Calculated properties

1. amorphous InGaZnO4, Ga atom (bonded to 4 O; to 5 O without the defect; 3.59 Å from the defect) at an O vacancy holding one H (charge +1; as H on metal; the missing O was bonded to 3 In and 1 Zn; nearest metals Zn at 2.1 Å, In at 2.1 Å, In at 2.6 Å, In at 2.8 Å and Ga at 3.0 Å): HSE06 on r²SCAN geometries (remark: such values missed their lab check; a learned potential made the glass; the structure isn't a minimum in HSE06) ⁷¹Ga QCC (C_Q) -31.7 MHz